DFT results

crystal  space group  method  rms displacement at 298 K (Ir, a) [Å]  rms displacement at 298 K (Ir, b) [Å]  rms displacement at 298 K (Ir, c) [Å]  rms displacement at 298 K (P, a) [Å]  rms displacement at 298 K (P, b) [Å]  rms displacement at 298 K (P, c) [Å]
IrP2  P21/c  r2SCAN meta-GGA  0.045  0.044  0.044  0.055  0.053  0.054